We ran B3LYP-D4/C-PCM on the third transition state in the aqueous cleavage of the Sn-O bond of Sn(CH3)(OH)2-OSn(OH)2CH3 (a cluster model of a tin-oxo resist) by two HF (3 further explicit waters, etchant at 1 mol/L, its parts already together, a path on which the metal first binds the new group; at this point: Sn-O breaks) and found that its Sn–O(leaving group) distance is 3.029 Å and its imaginary frequency magnitude is 92 cm⁻¹. When the second transition state in the aqueous cleavage of the Sn-O bond of SnF3-OSn(OH)3 (a cluster model of SnO2) by H2O2 (keeping its O-O bond) (3 further explicit waters, etchant at 1 mol/L, a path on which the metal first binds the new group; at this point: 2 H transfers) is calculated with B3LYP-D4/C-PCM, the Sn–O(leaving group) distance is 2.023 Å and the imaginary frequency magnitude is 480 cm⁻¹. When the first intermediate of Sn–O bond scission in Sn(OH)-OSnOH (SnO cluster model) by aqueous HF2⁻ (3 further explicit waters, etchant at 1 mol/L, a path on which the metal first binds the new group; at this point: with the bond whole and a new group other than water on the metal) is calculated with B3LYP-D4/C-PCM, the Sn–O(leaving group) distance is 2.165 Å, the new Sn–F bond length is 2.106 Å and the angle between the newly bound group and the leaving group at the reaction center is 88 degrees. When the first intermediate in the aqueous cleavage of the Sn-O bond of Sn(OH)3-OSn(OH)3 (a cluster model of SnO2) by HF2⁻ (2 further explicit waters, etchant at 1 mol/L, a path on which the metal first binds the new group; at this point: with the bond whole and a new group other than water on the metal) is calculated with B3LYP-D4/C-PCM, the Sn–O(leaving group) distance is 2.113 Å, the new Sn–F bond length is 2.015 Å and the angle between the newly bound group and the leaving group at the reaction center is 90 degrees. When the second transition state in the aqueous cleavage of the Sn-O bond of Sn(OH)3-OGa(OH)2(H2O) (a cluster model of an oxide of In, Ga, Zn or Sn, such as IGZO or ITO) by H3PO4 (3 further explicit waters, etchant at 1 mol/L, a path on which the metal first binds the new group; at this point: Sn-O breaks and 2 H transfers) is calculated with B3LYP-D4/C-PCM, the Sn–O(leaving group) distance is 2.480 Å and the imaginary frequency magnitude is 613 cm⁻¹.